First-principles data

With ωB97M-V without VV10//ωB97X-D3(BJ), we obtain for gaseous TaO (name: tantalum monoxide) a molecular dipole moment of 3.01 D.
With ωB97M-V without VV10//ωB97X-D3(BJ), we obtain for gaseous SiMe(OSiH3) (name: methyl(siloxo)silicon) a molecular dipole moment of 0.52 D.
With ωB97M-V without VV10//ωB97X-D3(BJ), we obtain for gaseous NH2I (name: iodoamine) a molecular dipole moment of 1.50 D.
With ωB97X-D3(BJ), we obtain for gaseous Mo(NHSi(NH2)3)F5 a molecular dipole moment of 6.30 D.
Calculations on gaseous GeOF2 (name: difluorooxogermanium) with ωB97M-V without VV10//ωB97X-D3(BJ) yield a molecular dipole moment of 1.55 D.
Calculations on gaseous [HfH4]2 with PBE0-D3(BJ) yield a μ of 5.15 D, a HOMO energy level of -7.73 eV, a calculated HOMO–LUMO gap of 4.43 eV, a ZPVE of 138.2 kJ/mol, a standard entropy S° at 298 K of 350 J/(mol K) and a wavenumber of the strongest IR-active mode in the harmonic approximation of 1587 1/cm.
Calculations on gaseous ReCl5 with PBE0-D3(BJ) yield a μ of 0.00 D, a HOMO energy level of -7.81 eV, a calculated HOMO–LUMO gap of 3.21 eV, a ZPVE of 17.8 kJ/mol, a standard entropy S° at 298 K of 405 J/(mol K) and a wavenumber of the strongest IR-active mode in the harmonic approximation of 364 1/cm.
Calculations on gaseous GeF4(PMe3) (name: tetrafluoro(trimethylphosphine)germanium) with ωB97M-V without VV10//ωB97X-D3(BJ) yield a molecular dipole moment of 8.54 D.